Computed values

We ran PBEsol on cesium potassium magnesium selenide (CsKMgSe2) in P-4m2 and found that its B0 is 25 GPa.
We ran PBE on InGaPSb in Pmm2 and found that its B0 is 50 GPa.
When hafnium tungsten molybdenum nitride (HfWMo2N4) in P2/m is calculated with SevenNet-l3i5 (machine-learned potential), the B0 is 303 GPa.
We ran PBE+D3(BJ) on Ga4TeSeS2 in P3m1 and found that its B0 is 31 GPa.
We ran PBEsol on lead tin titanium oxide (Pb2SnTiO6) in Fm-3m and found that its B0 is 177 GPa.
When indium gallium nitride (InGaN2) in P-4m2 is calculated with LDA, the B0 is 170 GPa.
When HfAgGe in I4/mmm is calculated with PET-MAD-S 1.6 (machine-learned potential), the B0 is 128 GPa.
When Ga2SeS in P-3m1 is calculated with revPBE+D3(BJ), the B0 is 38 GPa.
In experiments on BP (F-43m), the bulk modulus is 175 GPa (polycrystal, 298 K). When zinc-blende BP in F-43m is calculated with PBE, the B0 is 162 GPa.
We ran PBE on ScB2AlN4 in P-42m and found that its B0 is 224 GPa.
Experiment gives Se (phase not stated) a bulk modulus of 9.1 GPa (298 K, isothermal). When Se in P3121 is calculated with PBE+D3, the B0 is 20 GPa.
When Zn2HgS2Se in Imm2 is calculated with Stillinger-Weber (force field), the B0 is 73 GPa.
We ran PET-OMAD-S (machine-learned potential) on tantalum niobium phosphide (TaNbP2) in P-6 and found that its B0 is 144 GPa.
In the lab, ZnS (phase not stated) shows a bulk modulus of 76.37 GPa. When 6H-ZnS in P63mc (started as P63mc (form 1)) is calculated with PBEsol, the B0 is 79 GPa.
We ran PBEsol on yttrium fluoride (YF3) in Pm-3m and found that its B0 is 78 GPa.
In experiments on GaN (wurtzite, P63mc), the bulk modulus is 187 GPa (bulk material, high-pressure X-ray diffraction). We ran PBEsol on GaN in P63/mmc and found that its B0 is 220 GPa.
We ran PBE on manganese zinc sulfide (MnZnS2) in Cm and found that its B0 is 62 GPa.
We ran MACE-MPA-0 (machine-learned potential) on barium lead zirconium oxide (BaPbZr2O6) in Pmm2 and found that its B0 is 137 GPa.
When unstrained ZnAl2O4 (spinel, Fd-3m) is measured, the bulk modulus is 207 GPa (single crystal, 298 K, adiabatic, Brillouin scattering). We ran PBE on zinc aluminum oxide (ZnAl2O4) in Fd-3m (constrained to the ZnGa2O4 lattice) and found that its B0 is 118 GPa.
Experiment gives WS2 (P63/mmc) a bulk modulus of 61 GPa. We ran GFN1-xTB (tight binding) on rhombohedral WS2 and found that its B0 is 62 GPa.
When LiYTe2 in R3m is calculated with PBE, the B0 is 18 GPa.
When tantalum niobium carbide (TaNbC2) in P4/mmm is calculated with PBEsol, the B0 is 334 GPa.
When TaGaCGe in P3m1 is calculated with MACE-MPA-0 (machine-learned potential), the B0 is 86 GPa.
When copper silver chloride (CuAgCl2) in P-4m2 is calculated with GFN1-xTB (tight binding) (remark: doubtful: it relaxed to a cell whose proportions differ from the given one's by over 8%), the B0 is 51 GPa.